{"formula": "outward S diffusion at stepped Ru(101̄5)", "case": "1.0 S atoms/nm², from its most stable site up to 2.15 Å deep to that on the surface", "xc": "r2SCAN+rVV10 + harmonic transition-state theory on rescaled rev-vdW-DF2 geometries and vibrations", "remark": "not checked against measurements; a host atom moved far off its site; metastable, as a structure with a displaced host atom lies lower; the saddle leads to a state with a displaced host atom", "log10 k (k in s⁻¹) at 200 °C": 5.1, "log10 k (k in s⁻¹) at 300 °C": 6.5, "log10 k (k in s⁻¹) at 400 °C": 7.4}